DFT results

pristine (112̄0) facet of AlN, neutral Zn atom on Al's site, in-plane supercell area of 1.07 nm² by r2SCAN+rVV10 => mean length of the Zn atom's bonds to the host (in the top atomic layer) 1.94 Å, mean length of the Zn atom's bonds to the host (in the second atomic layer) 2.00 Å, mean length of the Zn atom's bonds to the host (in the third atomic layer) 2.02 Å, mean length of the Zn atom's bonds to the host (in the fourth atomic layer) 2.01 Å, mean length of the Zn atom's bonds to the host (in the fifth atomic layer) 2.01 Å